According to r²SCAN+rVV10, CaYAuTe<sub>3</sub> (P2<sub>1</sub>/m, #11) has an energy above hull of 32 meV/atom, a cohesive energy of 4.31 eV/atom, a density of 6.70 g/cm³ and a formation energy with spin-orbit coupling of -1.316 eV/atom.
According to r²SCAN+rVV10, K<sub>3</sub>Na<sub>3</sub>PbI<sub>8</sub> (R-3m, #166) has an electrons per atom (filled shells, K 3p) of 6.0, a band centre from the valence band top (filled shells, K 3p) of -12.78 eV, an electrons per atom (filled shells, Pb 6s) of 2.0, a band centre from the valence band top (filled shells, Pb 6s) of -6.63 eV, an electrons per atom (filled shells, Pb 6p) of 1.6 and an electrons per atom (filled shells, I 5p) of 5.6.
According to DFT (r2SCAN), Sr<sub>2</sub>NiIrGa<sub>4</sub> (Amm2, #38) has a reflectance (450 nm) of 38 %, a reflectance (550 nm) of 53 %, a reflectance (633 nm) of 61 % and a reflectance (650 nm) of 62 %.
According to r²SCAN+U+rVV10, RbTiBr<sub>3</sub> (P-1, #2) has an elastic constant (C45) of 0.7 GPa, an elastic constant (C46) of 0.8 GPa and an elastic constant (C56) of 2.5 GPa.
According to r²SCAN+rVV10, Sr10As4O3 (I4/mmm) has an absorption of a small sphere in water (400 to 700 nm) of 3.3 μm²/μm³ and an absorption of a small sphere in water (700 to 1350 nm) of 22 μm²/μm³.
At the DFT (r2SCAN) level, Sr2HfRuO6 (Fm-3m) shows a states at the Fermi level per eV per atom of its element (Sr 4d) of 0.033, a states at the Fermi level per eV per atom of its element (Hf 5d) of 0.10, a states at the Fermi level per eV per atom of its element (Ru 4d) of 1.73 and a states at the Fermi level per eV per atom of its element (O 2p) of 0.098.
At the r²SCAN+rVV10 level, C12H26Cl4N2O2Pt (P-1) shows an energy above hull of 141 meV/atom, a cohesive energy of 4.16 eV/atom, a density of 1.97 g/cm³ and a formation energy with spin-orbit coupling of -0.329 eV/atom.
According to DFT (r2SCAN), AcBiPa<sub>2</sub>O<sub>8</sub> (Pmmm, #47) has a mean Bader charge (Bi) of 2.04 e, a mean Bader charge (Ac) of 2.28 e, a mean Bader charge (Pa) of 2.97 e and a mean Bader charge (O) of -1.28 e.
According to DFT (r2SCAN), MgNiGe (Pnma, #62) has an interband ε2 (3 eV) of 9.9 and an interband ε2 (5 eV) of 7.1.
At the DFT (r2SCAN) level, Sc<sub>5</sub>RuAl<sub>4</sub> (P4/mmm, #123) shows an interband ε2 (0.5 eV) of 15, an interband ε2 (0.75 eV) of 13, an interband ε2 (1 eV) of 20, an interband ε2 (1.25 eV) of 25, an interband ε2 (1.5 eV) of 29 and an interband ε2 (2 eV) of 29.
At the r²SCAN+rVV10 shifted to the HSE06 gap level, Ba3O2Br2 (C2/m) shows an onset of direct absorption at 1 per μm of 4.60 eV, a computed onset above band gap of 0.82 eV, an onset of direct absorption at 10 per μm of 5.61 eV, a direct absorption at 589 nm of 0.00 per μm and an efficiency of an ideal solar cell 0.5 μm thick by direct absorption of 0.0 %.
According to hybrid DFT (HSE06), Cs<sub>2</sub>CaCu<sub>3</sub>F<sub>12</sub> (R-3m, #166) has a computed band gap of 0.00 eV.